harmonic transition-state theory on optB88-vdW//rev-vdW-DF2 run on reaction SiH3N(CH3)2* → N(CH3)2* + SiH3* on Si-terminated C54-TiSi2(111) precovered with 10.3 Cl per nm², 1.36 nm² cell (remark: the same calculation in rev-vdW-DF2 missed its lab check on clean surfaces' barriers; the layer has a lower arrangement that the search missed; the barrier may be too high, as the path starts above the reactants' lowest state; the surface itself rearranges; counts from the reactant's rearranged layer; the top may be too high, as its layer is in a higher form than the reactant's; may include a further rebuilding of the surface; DFT didn't follow the whole path; may be too fast, as any rise to the separated fragments isn't counted) finished: log10(reaction probability per collision from the gas) at 300 °C, site blocking by the layer ignored = -25.5